{"compound": "reaction of Si(OH)₃-OH with the HF₂⁻ ion in water that breaks the Si-O bond", "system": "1 further explicit water, etchant at 1 mol/L, associative path", "method": "DLPNO-CCSD(T)/CBS//B3LYP-D4 plus ωB97M-V/SMD solvation", "remark": "this method missed its lab check; with so few waters the separated reactants lie too high, so the etchant seems too reactive", "G(reactant complex) − G(separated reactants) at 25 °C [kJ mol⁻¹]": 7.3, "Gibbs free energy of the first transition state (Si-F bond formation) relative to the separated reactants at 25 °C [kJ mol⁻¹]": 36.7, "Gibbs free energy change for forming the intermediate adduct from the separated reactants at 25 °C [kJ mol⁻¹]": 21.1, "relative Gibbs energy of TS2 (Si-O cleavage and H transfer, 25 °C, separated reactants = 0) [kJ mol⁻¹]": 26.7, "free energy of the product complex with respect to the isolated reactants at 25 °C [kJ mol⁻¹]": -4.4}
{"compound": "aqueous cleavage of the Si-Si bond of Si(SiH3)(PH2)(OH)-SiH3 (a cluster model of silicon with phosphorus) by water", "system": "3 additional explicit water molecules, pure water, associative mechanism", "method": "r2SCAN-D4/SMD//B3LYP-D4", "remark": "this method missed its lab check", "G(reactant complex) − G(separated reactants) at 25 °C [kJ mol⁻¹]": 11.1, "Gibbs free energy change for forming the intermediate adduct from the separated reactants at 25 °C [kJ mol⁻¹]": 83.8, "Gibbs energy at 25 °C of the second activated complex (Si–Si bond scission and 2 hydrogen transfers) taking the separated reactants as zero [kJ mol⁻¹]": 104.0, "free energy of the product complex with respect to the isolated reactants at 25 °C [kJ mol⁻¹]": -72.0}
{"compound": "aqueous cleavage of the Si-O bond of Si(CH3)-O at a corner of the cage Si4O6, whose other corners bear H (a cluster model of a low-k organosilicate) by water (helped by H3PO4)", "system": "direct reaction in 1 M etchant without forming an adduct, 3 extra explicit solvent waters", "method": "ωB97M-V/SMD//B3LYP-D4", "remark": "this method missed its lab check", "G(reactant complex) − G(separated reactants) at 25 °C [kJ mol⁻¹]": 26.3, "Gibbs free energy of the transition state (Si–O formation, Si–O cleavage and 4 H transfers) relative to the separated reactants at 25 °C [kJ mol⁻¹]": 76.5, "free energy of the product complex with respect to the isolated reactants at 25 °C [kJ mol⁻¹]": -35.1}
{"compound": "aqueous-phase Ge–H bond breaking by the OH⁻ ion in Ge(GeH₃)(OH)₂-H (a molecular model of germanium)", "system": "3 extra explicit H2O, [etchant] = 1 M, associative pathway", "method": "ωB97M-V/SMD//B3LYP-D4", "remark": "this method missed its lab check", "G(reactant complex) − G(separated reactants) at 25 °C [kJ mol⁻¹]": 16.5, "Gibbs free energy of the first transition state (Ge-O bond formation) relative to the separated reactants at 25 °C [kJ mol⁻¹]": 36.9, "ΔG of the first intermediate (adduct) vs. separated reactants at 25 °C [kJ mol⁻¹]": 20.3, "G_rel(TS2) at 25 °C (Ge–H bond rupture, isolated reactants = 0) [kJ mol⁻¹]": 95.0, "ΔG of the second intermediate vs. separated reactants (bond broken, new group bound to the center, 25 °C) [kJ mol⁻¹]": 82.1, "ΔG(TS3, 2 H transfers) vs. separated reactants at 25 °C [kJ mol⁻¹]": 93.1}